crystal  space group  case  functional  remark  result  experiment
Fe2CoGa  Fm-3m, cubic  -  r2SCAN  -  density of states within about 0.2 eV of the Fermi level 0.638 states/eV per atom; mean Fermi velocity 4.448 10⁵ m/s; spin polarisation near the Fermi level -54.36 %; largest spin moment on one atom 2.608 μB  -
W3Mo2  Fmmm  -1.2% biaxial strain in the (100) plane  LDA  -  density of states within about 0.2 eV of the Fermi level 0.514 states/eV per atom  -
Mn2HfTiO6  R3, rhombohedral  -  r2SCAN  -  largest spin moment on one atom 4.365 μB  -
BiSb3Se6  R3m, rhombohedral  +0.75% shear strain between [1-100] and [0001]  PET-OMat-S+D3(BJ) (machine-learned potential)  -  energy relative to the unstrained cell 0.095 meV/atom; shear stress 0.162 GPa  -
cubic diamond (C)  -  +3.6% biaxial strain in the (001) plane, other dimensions held  vdW-DF-cx  without LO-TO splitting  top optical phonon 1226 cm-1  unstrained C (diamond, Fd-3m): highest zone-centre phonon = 1332 cm⁻¹ (single crystal, Raman)
ScVNi2  P4/mmm, tetragonal  -  PBEsol  -  density of states within about 0.2 eV of the Fermi level 1.269 states/eV per atom; mean Fermi velocity 2.343 10⁵ m/s  -
CSi4  C2/m, monoclinic  -  PBE  -  volume 14 Å³/atom  -
GeSc2Se2Te2  Pmm2, orthorhombic  -0.75% biaxial strain in the (010) plane  PBE  -  energy relative to the unstrained cell 1.409 meV/atom; mean in-plane stress, positive in tension -0.950 GPa  -